With PET-OMat-S (machine-learned potential), we obtain for tetragonal NaLiWO4 [I-4, #82] an elastic constant C44 of 14.29 GPa, a Poisson's ratio (Hill average) of 0.347, a longitudinal speed of sound in a polycrystal of 3.238 km/s, a transverse speed of sound in a polycrystal of 1.568 km/s and an elastic Debye temperature of 204.0 K.
With DFT (r2SCAN), we obtain for NbCu2 [P6/mmm] a density of states within about 0.2 eV of the Fermi level of 0.276 states/eV per atom, a mean Fermi velocity of 5.796 10⁵ m/s, a shear modulus (Hill average) of 88.52 GPa, a Young's modulus (Hill average) of 228.3 GPa, an elastic constant C11 of 320.9 GPa and an elastic constant C12 of 115.1 GPa.
Calculations on tetragonal TaNbMn2Ni4 [P4/mmm, #123] (under uniaxial strain of -1% in the [001] direction) with DFT (PBEsol) yield a computed band gap of 0.0 eV.
With evGW0@PBEsol, we obtain for PtS2 [R-3m] (at 2 GPa) a computed smallest direct gap of 2.017 eV.
With DFT (PBEsol), we obtain for orthorhombic Ag2InSbSe4 [Aem2, #39] a volume of 28 Å³/atom.
With PET-OMat-S (machine-learned potential), we obtain for cubic Rb3TaSe4 [I-43m, #217] (remark: doubtful: the cell is unstable against strain in DFT) an elastic constant C11 of 30.25 GPa, an elastic constant C12 of 3.25 GPa and an elastic constant C44 of -2.13 GPa.
Calculations on LuCuCoP2 [I-4m2] with DFT (PBEsol) yield a formation energy of -0.9 eV/atom.
Calculations on orthorhombic CaLaGaGe [Amm2, #38] (lattice parameters set to CaLaGaSi values) with DFT (r2SCAN) yield a transverse speed of sound in a polycrystal of 2.688 km/s and an elastic Debye temperature of 299.6 K.
With DFT (PBEsol), we obtain for rhombohedral CoNiGeSi3 [R3m, #160] a lowest optical phonon at the zone centre (negative if imaginary) of 101.3 cm⁻¹.
With hybrid DFT (HSE06), we obtain for Pt3AgZn2 [P4/mmm] a computed band gap of 0.0 eV.
Calculations on monoclinic ZnPb2S2Se [C2, #5] with vdW-DF2 yield a shear modulus (Hill average) of 14.34 GPa, a Young's modulus (Hill average) of 37.27 GPa, a Poisson's ratio (Hill average) of 0.300, a longitudinal speed of sound in a polycrystal of 2.884 km/s and a transverse speed of sound in a polycrystal of 1.543 km/s.
Calculations on tetragonal AgCuAl2S4 [I-42m, #121] with hybrid DFT (HSE06) yield a lattice constant a of 5.294 Å, a lattice constant c of 11.35 Å, a density of 3.693 g/cm³, a mean distance to the nearest neighbour of 2.314 Å, a shortest distance from Al to its first shell of neighbours of 2.275 Å and a longest distance from Al to its first shell of neighbours of 2.275 Å.
With PET-OMat-S (machine-learned potential), we obtain for tetragonal LaRu2AsP [I4mm, #107] (remark: without LO-TO splitting) a highest zone-center phonon of 342 cm-1.
Calculations on monoclinic Mg2SnGe2O8 [C2/m, #12] with DFT (r2SCAN) yield a computed band gap of 3.5 eV.
Calculations on trigonal InGa2TeSe2 [P3m1, #156] (under biaxial strain of -1% in the (0001) plane) with rev-vdW-DF2 yield a volume of 28 Å³/atom.
With hybrid DFT (HSE06), we obtain for tetragonal Mn4Ni5 [I4/mmm, #139] (remark: not the ground state) a volume of 13 Å³/atom.
With DFT (r2SCAN), we obtain for rhombohedral Al13P2 [R-3m, #166] a formation energy of 0.1 eV/atom.
With DFT (LDA), we obtain for AgPAsN [C2] (C2 order with 50% unlike pairs) (remark: doubtful: it includes the strain energy of another functional's geometry) a formation energy of 0.1 eV/atom.
With GLLB-SC, we obtain for trigonal Hf3Br2Cl4 [P3m1, #156] (under biaxial strain of -2.25% in the (0001) plane) a computed band gap of 1.0 eV.
Calculations on Fe2Co3PtNi2 [Pmm2] with DFT (r2SCAN) yield a magnetic moment of 1.7 μB/atom.
Calculations on monoclinic InSe (indium(II) selenide) [C2/m, #12] (under biaxial strain of -0.5% in the (100) plane) with r²SCAN+D3(BJ) (remark: doubtful: it relaxed to a cell whose proportions differ from the given one's by over 8%) yield a hole mass (harmonic mean over directions) of 0.312 m_e, an energy relative to the unstrained cell of 0.242 meV/atom and a mean in-plane stress, positive in tension of -0.286 GPa. As measured, unstrained InSe (hexagonal) has a hole mass of 0.5 m_e (in the basal plane).
Calculations on rhombohedral ScGaF6 [R-3, #148] with DFT (r2SCAN) yield a shear modulus (Hill average) of 35.79 GPa, a Young's modulus (Hill average) of 71.04 GPa, an elastic constant C11 of 62.65 GPa, an elastic constant C12 of -25.94 GPa and an elastic constant C13 of 21.55 GPa.
Calculations on MgIn2HfO6 [R-3] (-0.5% uniaxial strain along [1-100]) with DFT (PBEsol) yield a volume of 12 Å³/atom.
Calculations on In4NP2As [C2] with DFT (r2SCAN) yield a volume of 23 Å³/atom.
With DFT (r2SCAN), we obtain for orthorhombic MnIrZn4 [Immm, #71] (remark: not the ground state) a longitudinal speed of sound in a polycrystal of 4.952 km/s, a transverse speed of sound in a polycrystal of 2.757 km/s and an elastic Debye temperature of 381.6 K.
With DFT (PBEsol), we obtain for monoclinic Mn3Fe3Co2Ni4 [P2/m, #10] (lattice parameters set to Mn3Fe3Pt2Ni4 values) a density of states within about 0.4 eV of the Fermi level of 1.084 states/eV per atom, a spin polarisation near the Fermi level of -29.22 % and a largest spin moment on one atom of 3.285 μB.
With hybrid DFT (HSE06), we obtain for rhombohedral MgZn4SSe4 [R3m, #160] ((10-10)-plane biaxial strain: +1.5%, cell clamped out of plane) a computed smallest direct gap of 2.425 eV.
With HSE06+D3, we obtain for C14H24Sn2 [C2/m] a computed band gap of 5.7 eV.
With MACE-MPA-0 (machine-learned potential), we obtain for orthorhombic BaBi2O4 [Cmcm, #63] a volume of 18 Å³/atom.
Calculations on orthorhombic SrYMg4Pt2 [Amm2, #38] (under uniaxial strain of +1% in the [100] direction) with HSE03 yield a volume of 23 Å³/atom.
Calculations on tetragonal Co2PtGeSi2 [P4/mmm, #123] with DFT (r2SCAN) yield a density of states within about 0.2 eV of the Fermi level of 0.604 states/eV per atom.
Calculations on Hf4MnFe3 [P4/mmm] (at 4 GPa) with PBEsol+DMFT yield a computed band gap of 0.0 eV.